First-principles data

* baddeleyite (ZrO2), osmium substituting for zirconium, charge +2, spin 1, about C1 symmetry: PBEsol on HSE06 geometries sum of O atomic spin populations 0.77 electrons, sum of Os atomic spin populations 1.18 electrons, sum of Zr atomic spin populations 0.05 electrons